First-principles data

CdAt2 (R-3m, no. 166), neutral interstitial Cd (Cd_i), 24 atoms per supercell; HSE06+D3(BJ); calculated largest eigenvalue gap in the neighborhood of the Fermi level: 1.092 eV; calculated energy separation between the highest filled and lowest empty states: 0.000 eV
Cd5RuTe6 (P1, no. 1), dopants close together; HSE12s; calculated largest eigenvalue gap in the neighborhood of the Fermi level: 0.442 eV; calculated energy separation between the highest filled and lowest empty states: 0.442 eV
Ga7PAs5Sb (Cm), neutral Ga-on-As antisite (site 3 of 5), 42-atom cell; PBEsol; calculated largest eigenvalue gap in the neighborhood of the Fermi level: 0.217 eV; calculated energy separation between the highest filled and lowest empty states: 0.000 eV
Na2AuBi (Cmcm), Sb substituting for Bi, 1 in 8; HSE06; calculated largest eigenvalue gap in the neighborhood of the Fermi level: 0.649 eV; calculated energy separation between the highest filled and lowest empty states: 0.649 eV